Compound, Symmetry, System, Method, Remark, Result, lab value
Ag2CdSiS2Se2, C2, -0.8% uniaxial strain along [010], HSE06, -, calculated band gap 1.74 eV, -
In2Au2Sn3 intermetallic, "I4/mmm, no. 139", -, PBEsol, -, density of states within about 0.2 eV of the Fermi level 0.405 states/eV per atom, -
Ni2AgAl4 intermetallic, "R3m, no. 160", -, HSE06, -, calculated band gap 0.00 eV, -
CuAu-ordered In0.5Ga0.5P, "P-4m2, no. 115", under biaxial strain of +1.2% in the (001) plane, PBE0@PBE, -, calculated band gap 2.36 eV, "unstrained In0.5Ga0.5P (alloy, F-43m): band gap 1.98 eV"
cesium lutetium scandium telluride (Cs2LuScTe4), "R-3m, no. 166", -, r2SCAN+rVV10+SOC, doubtful: it includes the strain energy of another functional's geometry, formation energy -1.52 eV/atom, -
cesium manganese oxide (Cs3MnO4), "I-42m, no. 121", -, PBEsol+U, doubtful, hole mass (harmonic mean over directions) 2.984 m_e, -
CdGeAs2, "P-4m2, no. 115", -, MN12-SX, -, density of states within about 0.2 eV of the Fermi level 0.071 states/eV per atom, -
PbGeO4, "Cmmm, no. 65", -, PBEsol, -, volume 11.7 Å³/atom, -
GeHf5N8, "F-43m, no. 216", -, PET-OMAD-S (machine-learned potential), -, shear modulus (Hill average) 99.11 GPa; Young's modulus (Hill average) 258.3 GPa; elastic constant C11 337.9 GPa; elastic constant C12 158.9 GPa; elastic constant C44 106.1 GPa; Poisson's ratio (Hill average) 0.303, -
LiPt3, Pm-3m, -, OFR2, doubtful, mean Fermi velocity 5.117 10⁵ m/s, -
Mn3ZnGe2, P6/mmm, -, HSE03, -, density of states within about 0.2 eV of the Fermi level 0.346 states/eV per atom; spin polarisation near the Fermi level -15.67 %; largest spin moment on one atom 3.117 μB, -
Ba9Ge4O, I4/m, +1% uniaxial strain along [001], HSE06, -, calculated band gap 0.38 eV, -
Pb4SnSe2Te3, I4mm, -, PET-OMat-S (machine-learned potential), -, formation energy -0.43 eV/atom, -
YAlO2S, P4mm, -, TASK, -, median energy of the optical transitions 9.729 eV, -
A15 Cr3Ge, -, under biaxial strain of -4.5% in the (111) plane, LAK, "doubtful: the average over energy may be far from the value at the Fermi level itself, and can even change the other way", density of states within about 0.2 eV of the Fermi level 0.705 states/eV per atom, -
Si4H8N2S2, "C2/c, no. 15", -, rVV10, -, volume 13.8 Å³/atom, -